First-principles data

Q: What does HSE06 give for Br on O's site in anatase TiO2 (space group I41/amd) (remark: the host's gap is unsure; this method missed its lab check)?
A: The transition level above valence band (+5/+3) is 1.39 eV, the transition level below conduction band (+5/+3) is 2.30 eV, the transition level above valence band (+3/+1) is 1.65 eV and the transition level below conduction band (+3/+1) is 2.03 eV.

Task: estimate the rev-vdW-DF2 result for Ag_Pt in free-standing monolayer 1T-PtS2 (remark: such values missed their lab check).
Answer: transition level above valence band (-1/-2) 2.45 eV, transition level below conduction band (-1/-2) -0.69 eV and transition level relative to the vacuum level (-1/-2) -4.11 eV

Task: estimate the HSE06 result for Rh_{In} in bixbyite indium oxide (Wyckoff 8a site, 6-fold coordinated by O, mean neighbour distance 2.18 Å) (remark: less sure for a partly filled d or f shell; the host's gap may be too narrow).
Answer: transition level above valence band (+2/+1) 0.51 eV, transition level below conduction band (+2/+1) 2.10 eV, transition level above valence band (+1/0) 1.39 eV and transition level below conduction band (+1/0) 1.22 eV

Q: What does DD-r2SCAN give for the v_{Si}–H_{i} center in silicon (M_tot = 1 μ_B at q = 0, M_tot = 2 μ_B at q = -1) (remark: the spin is unsure)?
A: The transition level above valence band (0/-1) is 0.73 eV and the transition level below conduction band (0/-1) is 0.42 eV.